Computed values

According to PBEsol, SnB2TiO6 in R-3, rhombohedral has a mean atomic volume of 11.0 A^3/atom.